orthorhombic SnCdNa₂S₄(120) surface (space group Pmn2₁, #31); r2SCAN+rVV10; specific surface energy 0.33 J m-2
CoSc6AlO12 (space group R-3), temperature: 300; DFT (r2SCAN); max. principal κ_L (300 K, BTE, r2SCAN) 19.21 W m-1 K-1; isotopically pure average lattice thermal conductivity at 300 K (r2SCAN, BTE) 18.28 W m-1 K-1; four-phonon scattering fraction for heat-carrying modes at 300 K from the Boltzmann transport equation with r2SCAN 2.2 %; cutoff MFP giving half of the total lattice thermal conductivity at 300 K by the BTE with the r2SCAN meta-GGA 64.1 nm; lattice thermal conductivity along the a axis at 300 K from the Boltzmann transport equation with r2SCAN 19.21 W m-1 K-1; b-axis κ_l at T = 300 K obtained by solving the BTE with the r²SCAN functional 19.21 W m-1 K-1
monoclinic Nb₂CuO₆ (space group P2₁/c, #14); r2SCAN+U; crystallographic density D_x 5.53 g/cm³; signed distance to the hull of all other phases (positive above) 30 meV per atom; vs measured: Nb2CuO6 (phase not stated): density 5.6 g/cm³
Li2In4AlAs3Se4 (space group Cmc21), (110) surface; r2SCAN+rVV10; specific surface energy 0.57 J m-2
L10 IrMn; DFT (r2SCAN); crystallographic density D_x 15.14 g/cm³; signed distance to the hull of all other phases (positive above) -132 meV per atom; cohesive energy 5.65 eV per atom; electronic density of states at the Fermi level N(E_F) 0.47 per eV per atom
monoclinic Ti₂Cu₃Na₆GeO₁₂ (space group Pc, #7); r2SCAN+U, with HSE06's ε∞; total (electronic + ionic) dielectric constant 8.6
Cd2Nb2O7 (space group Fd-3m); r2SCANh; magnetic moment per atom 0.00 μB per atom
normal spinel TiMg₂O₄; r2SCAN+U+rVV10; magnetic moment per atom 0.00 μB per atom
monoclinic Ti₇Be₄PbBa₇O₂₆ (space group Cm, #8); DFT (LDA); magnetic moment per atom 0.00 μB per atom
orthorhombic Re₄TbGe₂ (space group Cmmm, #65); linear response in r2SCAN; λ_e-ph 0.88
orthorhombic InZnON (space group Pca2₁, #29); strained cells' levels (r2SCAN, without spin-orbit coupling); deformation potential constant for holes 0.9 eV
MgBe2S3 (space group Cmc21); r2SCAN+rVV10; formation enthalpy -1.34 eV per atom
cubic TcWTa₂ (space group Fm3̄m, #225); DFT (r2SCAN); current spin polarisation (positive for majority spin) 0.00 %; smallest unscreened plasma frequency for any polarisation direction 6.66 eV; free-carrier plasma frequency along the direction where it is highest 6.66 eV; resistivity–MFP product 8.8 10⁻¹⁶ Ω m²; resistivity × electron MFP, best axis 8.8 10⁻¹⁶ Ω m²; highest ρλ among the transport axes 8.8 10⁻¹⁶ Ω m²
rhombohedral Ca₂Mg₂CN₄ (space group R3̄m, #166); hybrid DFT (HSE06); formation enthalpy -0.84 eV per atom
trigonal ZrBaTeO₆ (space group P312, #149); DFT (r2SCAN); shear modulus 37 GPa; Young's modulus of elasticity 99 GPa
rhombohedral MnBaF₆ (space group R3̄m, #166); DFT (r2SCAN); K_0 60 GPa
AlN (space group F-43m), temperature: 300, grain: 20; r2SCAN+rVV10; lattice thermal conductivity along the c axis at 300 K (BTE, r2SCAN) 321.34 W m-1 K-1; vs measured: AlN (hexagonal, P63mc): thermal conductivity 285 W/(m K)
SnGeTe2 (space group Pm); hybrid DFT (HSE06); calculated VBM–CBM gap 0.25 eV
In3O (space group P-3m1); DFT (r2SCAN); K_0 53 GPa
orthorhombic PdO₂(110) surface (space group Pbcn, #60); r2SCAN+rVV10; VBM depth below vacuum 6.84 eV
orthorhombic Pt₄Y₄O₁₃ (space group Imm2, #44), temperature: 300, grain: 50; DFT (r2SCAN); max. principal κ_L (300 K, BTE, r2SCAN) 13.26 W m-1 K-1; isotopically pure average lattice thermal conductivity at 300 K (r2SCAN, BTE) 12.90 W m-1 K-1; four-phonon scattering fraction for heat-carrying modes at 300 K from the Boltzmann transport equation with r2SCAN 4.0 %; cutoff MFP giving half of the total lattice thermal conductivity at 300 K by the BTE with the r2SCAN meta-GGA 165.8 nm; lattice thermal conductivity along the a axis at 300 K from the Boltzmann transport equation with r2SCAN 13.26 W m-1 K-1; b-axis κ_l at T = 300 K obtained by solving the BTE with the r²SCAN functional 12.52 W m-1 K-1
beta-CdTeO₃ (space group Pnma, #62); DFT (r2SCAN); shear modulus 26 GPa; Young's modulus of elasticity 68 GPa
orthorhombic AlYSi (space group Cmcm, #63); DFT (PBEsol); resistivity ρ at 300 K 16.8 uOhm cm
rhombohedral AlGaSb₂ (space group R3m, #160), temperature: 300; Boltzmann equation in r2SCAN+rVV10; mean phonon thermal conductivity κ_ph at 300 K calculated using r2SCAN with van der Waals corrections 40.1 W m-1 K-1; worst-direction phonon thermal conductivity k_ph at 300 K (Boltzmann transport, r2SCAN) 38.04 W m-1 K-1; lattice thermal conductivity anisotropy ratio κ_max/κ_min at 300 K (BTE, r2SCAN) 1.08; mean fractional phonon linewidth at T = 300 K from r²SCAN Boltzmann transport calculations 0.39 %; fractional contribution of intermode tunnelling to κ_ph at T = 300 K from the phonon Boltzmann equation in r2SCAN 0.13 %